| formula | symmetry | system | functional | remark | result |
|---|---|---|---|---|---|
| CoGeS (100) | P21/c | S termination above Co, from the bulk band edges | r2SCAN | - | ionization potential 5.34 eV |
| BaMo0.2Sn0.8(PO4)2 | C2/m | chemically disordered alloy | HSE06 | - | computed band gap 2.12 eV |
| beta-Ga2O3 | C2/m | Sn on Ga's site next to Ti on Ga's site | HSE06 | - | M_tot (q = +2) 0 μ_B; M_tot (q = +1) 1 μ_B |
| YPd2Sb (100) | Fm-3m | 2 Pd termination above YSb and, on the other side, YSb termination above 2 Pd | r2SCAN | - | average surface energy of the two slab faces 1.05 J/m2; directionally averaged mean tensile surface stress f 0.7 N/m |
| ZrIr0.75Mn0.25Ge | Pnma | chemically disordered alloy | r2SCAN | - | mixing energy 5.5 meV per atom; mixing enthalpy interaction parameter 0.088 eV per shared site; theoretical density 10.6 g cm⁻³; (V − V_Vegard)/V_Vegard -0.3 % |
| Cu2InAlS4 | I-4 | Sn on In's site | r2SCAN with HSE06 band edges | - | (+/0) defect level above the top of the valence band 1.32 eV; (+/0) defect level below the bottom of the conduction band 0.74 eV; (0/-) defect level above the top of the valence band 1.72 eV; (0/-) defect level below the bottom of the conduction band 0.34 eV |
| Sc0.625Bi0.375VO4 | I41/amd | random alloy | HSE06 | - | computed band gap 3.71 eV |
| Ta0.5Mn0.5B2 | P6/mmm | chemically disordered alloy | r2SCAN | - | heat of formation -0.50 eV per atom |
| niobium disulfide (NbS2) | R-3m | (0001) surface plane, S termination above Nb | r2SCAN+rVV10 | - | vertical relaxation of surface sulfur (negative towards the centre of the slab) 0.00 Å |
| Ba2BiInSe5 | Cmc21 | Vac_{In} | r2SCAN+rVV10 with HSE06 band edges | further charges may be stable | (3+/+) defect level above the top of the valence band 0.23 eV; (3+/+) defect level below the bottom of the conduction band 1.55 eV; (+/-) defect level above the top of the valence band 0.75 eV; (+/-) defect level below the bottom of the conduction band 1.03 eV; (-/3-) defect level above the top of the valence band 1.07 eV; (-/3-) defect level below the bottom of the conduction band 0.71 eV |
| Ba4Sn2O (010) | P21/m | a half layer of Ba termination above Ba2Sn2O and 2 Ba | r2SCAN | - | γ_surf 0.38 J/m2 |
| ordered Ga0.5Al1.5O3 | P-1 | Ga_{i} | r2SCAN with HSE06 band edges | further charges may be stable | zero-phonon transition energy for hole capture by the q = +1 defect 3.55 eV; relaxation energy for hole capture in charge state +1 1.55 eV; free-to-bound emission peak (radiative hole capture, initial q = +1) 2.00 eV; FWHM at 300 K of the luminescence from hole capture by a centre of charge +1 0.85 eV |
| Ag2CdGeTe3Se | Cm | Vac_{Te}, Wyckoff position 4b at (0.12, 0.23, 0.73), most favourable chemical potential limit for the defect | r2SCAN+rVV10 with HSE06 band edges | further charges may be stable | E_form (EF at midgap) 1.60 eV |
| YNiSb | F-43m | Y vacancy, in the growth that favours it most | r2SCAN with HSE06 band edges | - | charge-state 0 formation energy (EF at the VB maximum) 2.12 eV; charge-state -1 formation energy (EF at the VB maximum) 2.25 eV; charge-state -2 formation energy (EF at the VB maximum) 2.55 eV; charge-state -3 formation energy (EF at the VB maximum) 3.00 eV |
| BaAuSbTe3 (001) | P21/m | Te termination above Sb, Te and Ba | r2SCAN+rVV10 | - | mean tensile surface stress (τ11 + τ22)/2 0.8 N/m |
| ZB indium phosphide | - | N_{i}, optimal growth conditions for forming the defect | r2SCAN+rVV10 with HSE06 band edges | - | E_form (EF at midgap) 3.49 eV |
| Mg2Al2S5 | P-3m1 | Li_{Mg}, optimal growth conditions for forming the defect | r2SCAN+rVV10 with HSE06 band edges | - | E_form (EF at midgap) 0.49 eV |
| CoGa3 | P42/mnm | (111) surface, ending in half a plane of Ga over Ga | r2SCAN | - | γ_surf 1.08 J/m2 |
| MgSiAsP (010) | Cc | P termination above Si | r2SCAN | - | E_CBM − ESS (lowest unoccupied surface state) 0.25 eV; mean tensile surface stress (τ11 + τ22)/2 0.7 N/m |
| Ti4CN3 (01-15) | R-3m | Ti termination above N, Ti and C | r2SCAN | - | vacuum work function 3.27 eV |
| Ce2NCl3 | Ibam | (110) surface, ending in half a plane of Cl over Cl, from the bulk band edges | HSE06 | - | ionization potential 6.03 eV |
| Pb0.733La0.267Se | Fm-3m | chemically disordered alloy | r2SCAN+rVV10 | The cell didn't keep the structure that is given, since its atoms moved up to 0.9 Å from their sites and it was strained by 5%, so its values are those of a distorted form | mean atomic volume 30.0 A^3/atom |
| Cu2Cd0.5Mn0.5SiSe4 | Pmn21 | chemically disordered alloy | r2SCAN | - | average nearest-neighbor distance d(Cd–Se) 2.66 Å; average nearest-neighbor distance d(Mn–Se) 2.56 Å |
| topaz-type Al2GeO4F2 | - | Vac_{O}, 4c (0.03, 0.25, 0.28) | r2SCAN with HSE06 band edges | further charges may be stable | (2+/0) defect level above the top of the valence band 2.49 eV; (2+/0) defect level below the bottom of the conduction band 3.98 eV |
| LaIrGe (101) | I41md | La termination above Ir and, on the other side, La termination above Ge | r2SCAN | - | average surface energy of the two slab faces 1.21 J/m2; directionally averaged mean tensile surface stress f 0.8 N/m |
| Ag2MgGeS4 | I-4 | N_{S} | DD-RSH-CAM | - | (0/-) defect level above the top of the valence band 1.23 eV; (0/-) defect level below the bottom of the conduction band 1.85 eV |
| Na3SbO3 | I-43m | Te_{Sb}, optimal growth conditions for forming the defect | r2SCAN with HSE06 band edges | - | E_form (EF at midgap) 1.89 eV |
| CaNi2Si2 (001) | I4/mmm | a half layer of Ca termination above Si | r2SCAN | - | mean tensile surface stress (τ11 + τ22)/2 0.1 N/m |
| ordered In0.5Al0.5Sb | P-4m2 | Mg_{Al} | HSE06 | - | (0/-) defect level above the top of the valence band 0.03 eV; (0/-) defect level below the bottom of the conduction band 1.23 eV |
| monoclinic zirconia | P21/c | Sc_{Zr}–Ga_{Zr} center | HSE06 | the host may rearrange around Ga_Zr–Sc_Zr(0) | pairing energy for (Ga_{Zr}-Sc_{Zr})⁰ from Ga_{Zr}⁰ + Sc_{Zr}⁰ (energy released on pairing) 1.60 eV |
| beta-V3S | - | dilute limit of Si doping | r2SCAN | it replaces S | enthalpy of solution at saturation 0.07 eV; misfit volume ΔV 3.3 Å³ per solute atom |
| cadmium telluride (CdTe) | - | P hopping between interstitial positions, zinc-blende, q=+1 | RPA+ on HSE06's orbitals | At the highest saddle the closed shell isn't the lowest electronic state; this method missed its lab check | barrier to long-range migration in 3D 0.70 eV |